Computed values

the sublimation 1/2 Zn2(C6H19N4Si)2(Et)2(s) → ZnC8H24N4Si(g) (C6H19N4Si has SMILES CN(C)[Si]([NH-])(N(C)C)N(C)C) (molecular crystal, space group P21/c, 2 formula units per primitive cell) was studied in PBE0-D4//rev-vdW-DF2 (remark: the same calculation in rev-vdW-DF2 missed its lab check on differences between like compounds), where its static sublimation energy (no vibrations) equals 138.7 kJ/mol and its sublimation enthalpy at 298 K (estimated as the static energy minus 2RT) equals 133.7 kJ/mol.
solid Y(iPr-guan)3 (molecular crystal, space group P-1, 2 formula units per primitive cell) was studied in r²SCAN+rVV10//rev-vdW-DF2 (remark: the same calculation in rev-vdW-DF2 missed its lab check on differences between like compounds), where its static sublimation energy (no vibrations) equals 159.4 kJ/mol and its sublimation enthalpy at 298 K equals 155.9 kJ/mol.
solid Sc(C5Me5)2(CH2SiMe3) (CH2SiMe3 has SMILES C[Si](C)(C)[CH2-]) (molecular crystal, space group P21/c, 4 formula units per primitive cell) was studied in PBE0-D4//rev-vdW-DF2 (remark: the same calculation in rev-vdW-DF2 missed its lab check on differences between like compounds), where its static sublimation energy (no vibrations) equals 114.5 kJ/mol, its sublimation enthalpy at 298 K (estimated as the static energy minus 2RT) equals 109.6 kJ/mol and its D4 dispersion part of the static sublimation energy equals 134.5 kJ/mol.
AsCl₃ in the solid state (molecular crystal, space group P212121, 4 formula units per primitive cell) was studied in PBE0-D4//rev-vdW-DF2 (remark: the same calculation in rev-vdW-DF2 missed its lab check on differences between like compounds), where its static sublimation energy (no vibrations) equals 59.7 kJ/mol, its sublimation enthalpy at 298 K equals 54.8 kJ/mol and its D4 dispersion part of the static sublimation energy equals 62.7 kJ/mol.